When Rb$_8$Tl$_{11}$ (space group #167) is calculated with r2SCAN meta-GGA, the incompressibility K is 10.5 GPa.
When TlNbO3 (space group R-3) is calculated with r2SCAN+rVV10, the incompressibility K is 30.7 GPa.
When Sc2Ge (space group P4/nmm) is calculated with r2SCAN meta-GGA, the incompressibility K is 82.4 GPa.
We ran r2SCAN meta-GGA on Ruddlesden–Popper Li$_2$SrNb$_2$O$_7$ (space group #63) and found that its incompressibility K is 112 GPa.